First-principles data

[r²SCAN] SnBa₂Ge₅ [Amm2, no. 38] (remark: doubtful: it includes the strain energy of another functional's geometry): ΔE_mix vs. P63/mmc BaSn₃ and P63/mmc BaGe₃ = 19.36 meV atom⁻¹